First-principles data

Q: What does ωB97X give for TiSnS4 in P222_1?
A: The theoretical band gap is 7.18 eV.

Q: What does PBEsol give for Pb3Si4 in R-3m (lattice parameters set to Sn3Si4 values)?
A: The density of states within about 0.4 eV of the Fermi level is 0.142 states/eV per atom.